DFT results

formula & space group & system & functional & calculated E$_{g}$ [eV] & lab value \\
\hline
orthorhombic Cu$_{3}$Ga$_{2}$Pd$_{3}$ & No. 47 & - & HSE06 & 0.00 & - \\
rutile SnO2 & P42/mnm & +1.6% uniaxial strain along [110] & HISS & 4.28 & SnO2 (P42/mnm): band gap 3.6 eV (n-type) \\
monoclinic Br$_{3}$Cd$_{3}$Sb & No. 6 & same cell size and shape as Cd$_{3}$SbI$_{3}$ & B3LYP & 1.53 & - \\
rhombohedral Al$_{4}$MoPt$_{2}$ & No. 166 & - & vdW-DF2 & 0.00 & - \\
Zr5S4 & I4/m & - & HSE06 & 0.00 & - \\
hexagonal Co$_{3}$Mn$_{2}$Si & No. 194 & - & PBEsol & 0.00 & - \\
orthorhombic Bi$_{2}$O$_{6}$Te & No. 64 & uniaxially strained by -1% along [010] & PBEsol & 1.30 & - \\
NiBaO2 & P3_121, No. 152 & ++− spin pattern & HSE06 & 2.47 & - \\
ReV2S6 & Cm, No. 8 & +1.5% axial strain in the [010] direction & LDA & 0.00 & - \\
rhombohedral GeMo$_{3}$Nb$_{3}$Pb & No. 146 & - & OFR2 & 0.00 & - \\
trigonal S$_{2}$TaTe$_{2}$W & No. 156 & biaxially strained by -2.4% in the (0001) plane & HSE06+D3(BJ) & 0.00 & - \\
hcp argon & No. 194 & at 4 GPa & HSE06+D3 & 10.87 & Ar (solid, Fm-3m) at ambient pressure: band gap 14.16 eV (4.2 K, exciton absorption series limit) \\